Simulation summary

We ran hybrid DFT (HSE06) on Ruddlesden-Popper Rb3Cd2Cl7(0 0 1) (film thickness 13.1 Å) and found that its ionisation energy is 6.82 eV.
We ran N12 on the (1 1 0) surface of InCu3O2 (indium copper oxide) (space group Cmce) (film thickness 4.6 Å) and found that its ionisation energy is 4.42 eV.
We ran r²SCAN+rVV10 on the (0 1 0) surface of K2PbSn2Se4 (potassium lead tin selenide) (space group C2/m) (film thickness 4.2 Å) and found that its ionisation energy is 4.86 eV.
We ran hybrid DFT (HSE06) on InSeO3F(0 0 1) (space group P-1) (film thickness 13.1 Å) and found that its ionisation energy is 7.93 eV.
When the (0 1 0) surface of Sr3Cd2P4 (strontium cadmium phosphide) (space group C2/m) (film thickness 8.6 Å) is calculated with hybrid DFT (HSE06), the ionisation energy is 3.40 eV.
We ran MGGAC on a 2D slab of CuC2NH2Br and found that its ionisation energy is 4.71 eV.
When the (1 0 0) surface of Sr2CeO4 (strontium cerium oxide) (space group Pbam) (film thickness 12.1 Å) is calculated with hybrid DFT (HSE06), the ionisation energy is 5.87 eV.
We ran rSCAN on the (010) surface of K2Ag2GeSe4 (space group Fddd) (10.2 Å film) and found that its ionisation energy is 5.44 eV.